Computed values

* zinc-blende ZnS: GW (G0W0@PBE) calculated minimum direct band gap 3.133 eV; vs measured: band gap = 3.7 eV (zincblende, 300 K)
* WVO4 [Cmmm]: GGA-PBE (remark: not the ground state) magnetic moment per atom 0.3 μB per atom
* YH3 [Fm-3m], +2.4% biaxial strain in the (001) plane: PET-OMat-S (machine-learned potential) E(ε) − E(0) 1.888 meV/atom, half-trace of the in-plane stress tensor (compression negative) 1.570 GPa
* PtTe2 (platinum ditelluride), ultrathin sheet: LDA electron affinity χ 4.3 eV